We ran G0W0@ωB97X-D3(BJ)//ωB97X-D3(BJ) on gaseous LaCl2(OMe) (name: dichloro(methoxo)lanthanum) (remark: not checked against measurements) and found that its binding energy of occupied level 1 (counted from the highest, with levels of like energy grouped) is 10.5 eV, its binding energy of occupied level 2 (counted from the highest, with levels of like energy grouped) is 10.7 eV, its binding energy of occupied level 3 (counted from the highest, with levels of like energy grouped) is 11.0 eV, its binding energy of occupied level 4 (counted from the highest, with levels of like energy grouped) is 11.2 eV, its binding energy of occupied level 5 (counted from the highest, with levels of like energy grouped) is 11.3 eV and its binding energy of occupied level 6 (counted from the highest, with levels of like energy grouped) is 11.6 eV. We ran r²SCAN+rVV10//rev-vdW-DF2 on CCHCC(O)CH2CH2CC* on Ir(100) (remark: the same calculation in rev-vdW-DF2 missed its lab check) and found that its formation energy (against CH4(g), H2O(g) and H2(g)) is 8.18 eV. We ran RPBE on r²SCAN geometries on an interstitial Os atom (Os_i) in NbSi2 [P6_222, #180] (remark: not checked against measurements) and found that its solution energy (against bulk Os) is 2.97 eV. We ran hybrid DFT (HSE06) on substitutional Pd on the Mg site (PdMg) in B1 MgO (total spin moment of 0 μB in the +2 charge state and 1 μB in the +1 charge state) and found that its transition level above valence band (+2/+1) is 1.73 eV and its transition level below conduction band (+2/+1) is 4.81 eV. We ran r²SCAN+rVV10 on the band of the O-H stretch of hydrogen-bonded OH bonded to two Hf (the 2nd highest in wavenumber of 3 such; one mode per cell) at the reacting site after the step O-H* + TaCl5 → O-TaCl4* + HCl on hydroxylated monoclinic HfO2(-111) with terminal and bridging OH densities of 2.3 and 2.3 nm⁻² respectively (lateral cell size 1.3 nm²) (remark: such values missed their lab check in r2SCAN+rVV10; the product may have lower forms) and found that its harmonic wavenumber is 3326 cm-1 and its harmonic wavenumber with D in place of H is 2423 cm-1. We ran r²SCAN+rVV10 on a loss peak (mostly the N-H stretch of weakly hydrogen-bonded NH bonded to three Al) in the infrared difference spectrum (after less before, reacting groups only, field normal to the surface, 20 cm-1 line width) of the step O-H* + MoO2Cl2 → O-MoO2Cl* + HCl on AlN(10-10) passivated with one OH group on every outermost Al and one H atom on every outermost N (lateral cell size 0.9 nm²) (remark: the product may have lower forms) and found that its harmonic wavenumber is 3331 cm-1. When substitutional Hf on the Ta site 3.3 Å below the N-terminated ε-TaN(10-11) surface is calculated with rev-vdW-DF2 (remark: this method missed its lab check on pure metals), the substitution energy (Hf taken from solid Hf, Ta returned to solid Ta) is -0.67 eV. When the reaction C2H2* → 2 CH* on Rh(100) is calculated with harmonic transition-state theory on rev-vdW-DF2 (remark: this method missed its lab check on barriers), the log10 of the forward rate constant in s⁻¹ (200 °C) is 0.7, the log10 of the forward rate constant in s⁻¹ (300 °C) is 2.9, the log10 of the forward rate constant in s⁻¹ (400 °C) is 4.4, the log10 of the backward rate constant in s⁻¹ (300 °C, per site at unit coverages) is -2.8 and the log10 of the reaction probability per collision from the gas (300 °C) is 0.0. We ran DFT (r2SCAN) on a Ga atom (bonded to 4 O at 1.82 to 1.89 Å) in amorphous indium gallium oxide with an atomic In:Ga ratio of 1:5 (pristine, quenched model 3) (remark: such values missed their lab check; a learned potential made the glass) and found that its quadrupole coupling C_Q of ⁷¹Ga is -18.4 MHz and its field-gradient asymmetry η is 0.79. When the band of the symmetric N-C stretch of CH3 bonded to N (mixed with the rock of CH3 bonded to N; Si-N stretch of N bonded to two C and Si; the higher in wavenumber of 2 such; one mode per cell) at the reacting site after the step O-SiMe3* + SiH(NMe2)3 → O-SiH(NMe2)2* + SiMe3(NMe2) (earlier: SiMe3(NMe2) binds at O-H and loses NMe2 as HNMe2) on α-cristobalite SiO2(101) with 4.9 single silanols per nm² (1.6 nm² cell) is calculated with r²SCAN+rVV10 (remark: such values missed their lab check in r2SCAN+rVV10; the product may have lower forms), the harmonic wavenumber is 1019 cm-1 and the harmonic wavenumber with D in place of H is 856 cm-1. We ran RPBE on Cu diffusion along the coincidence interface of Ru(0001) with bcc Ta(110) (heterointerface cell of 6:5 surface cells at 19.5°, Ta lattice strained to fit by 0.2% and -1.8%) (remark: the same calculation in r2SCAN missed its lab check; an idealized interface; metastable, as the host can rebuild around the defect) and found that its activation energy including any defect formation (along [2-1-10]) is 3.32 eV and its activation energy including any defect formation (along [01-10]) is 3.32 eV. When an N atom (bonded to 1 Si at 1.79 Å and 3 Ga at 1.98 to 2.03 Å; bonded to the added Si; 1.5 Å into the GaN from the interface at the Ga face (0001) of GaN) at a Ga dangling bond (backed by three N) with Si in place of the Ga (charge +1; spin moment 1 μB; 1.0 Å into the GaN from the interface at the Ga face (0001) of GaN) in a stack of Al2SiO5 film on the GaN(0001) substrate is calculated with r²SCAN ΔSCF on HSE06 geometries (remark: atoms' shifts narrowly missed their lab check; one small model of the interface; the mean of any spin-split line), the core-level N 1s binding-energy shift (relative to the mean line inside the GaN without the defect) is 1.12 eV.